Simulation summary

DFT-HSE06 predicts that Sc<sub>3</sub>AsTe<sub>3</sub> (P2<sub>1</sub>/m, no. 11) has a net spin moment of 0.00 Bohr magnetons per atom.

DFT-r2SCAN predicts that BaCu2SnSe4 (P3121) has a net spin moment of 0.00 Bohr magnetons per atom.

DFT-r2SCAN gives NaAgGa<sub>2</sub>O<sub>4</sub> (P2<sub>1</sub>, no. 4) a net spin moment of 0.00 Bohr magnetons per atom.

HSEsol gives Hg3BeSe4 (I-42m) a net spin moment of 0.00 Bohr magnetons per atom.

DFT-r2SCAN predicts that Sr2Rh7P6 (P-421m) has a net spin moment of 0.00 Bohr magnetons per atom.

r2SCAN+rVV10 gives Ga<sub>4</sub>Se<sub>3</sub>S (P6<sub>3</sub>mc, no. 186) a net spin moment of 0.00 Bohr magnetons per atom.

r2SCAN+rVV10 predicts that SnW<sub>2</sub>O<sub>8</sub> (C2/c, no. 15) has a net spin moment of 0.00 Bohr magnetons per atom.

DFT-HSE06 predicts that CuGeAsS (Pmn2<sub>1</sub>, no. 31) has a net spin moment of 0.00 Bohr magnetons per atom.

DFT-r2SCAN predicts that Hg<sub>3</sub>SeS<sub>2</sub> (Cc, no. 9) has a net spin moment of 0.00 Bohr magnetons per atom.

DFT-r2SCAN predicts that ScFeB<sub>4</sub> (Pbam, no. 55) has a net spin moment of 0.00 Bohr magnetons per atom.

DFT-r2SCAN predicts that HfVGe (I4/mmm, no. 139) has a net spin moment of 0.00 Bohr magnetons per atom.

DFT-r2SCAN predicts that NbNi5Cu2 (I4/mmm) has a net spin moment of 0.00 Bohr magnetons per atom.

DFT-r2SCAN predicts that tricalcium aluminate (R3c, no. 161) has a net spin moment of 0.00 Bohr magnetons per atom.

r2SCAN+rVV10 predicts that LiVCl<sub>4</sub> (C2/m, no. 12) has a net spin moment of 0.00 Bohr magnetons per atom.

DFT-r2SCAN predicts that Hg<sub>4</sub>SeS<sub>3</sub> (P-43m, no. 215) has a net spin moment of 0.00 Bohr magnetons per atom.

r2SCAN+rVV10 gives BaY<sub>2</sub>Se<sub>4</sub> (Pnma, no. 62) a net spin moment of 0.00 Bohr magnetons per atom.

DFT-r2SCAN predicts that Mg3CdS4 (Pmn21) has a net spin moment of 0.00 Bohr magnetons per atom.

r2SCAN+rVV10 gives Y<sub>3</sub>ScO<sub>6</sub> (R3, no. 146) a net spin moment of 0.00 Bohr magnetons per atom.

r2SCAN+rVV10 predicts that HgInAsSe (R3m) has a net spin moment of 0.00 Bohr magnetons per atom.

DFT-r2SCAN predicts that Y<sub>3</sub>ZrN<sub>4</sub> (Cmmm, no. 65) has a net spin moment of 0.00 Bohr magnetons per atom.

DFT-r2SCAN gives HfSe<sub>2</sub>S (P2<sub>1</sub>/m, no. 11) a net spin moment of 0.00 Bohr magnetons per atom.

DFT-r2SCAN predicts that Y<sub>5</sub>Al<sub>2</sub>O<sub>2</sub> (Imma, no. 74) has a net spin moment of 0.00 Bohr magnetons per atom.

DFT-r2SCAN predicts that Fe<sub>2</sub>Co<sub>4</sub>GaSi (R-3m, no. 166) has a net spin moment of 1.38 Bohr magnetons per atom.

DFT-r2SCAN gives Ba<sub>4</sub>GaO (P2<sub>1</sub>/m, no. 11) a net spin moment of 0.00 Bohr magnetons per atom.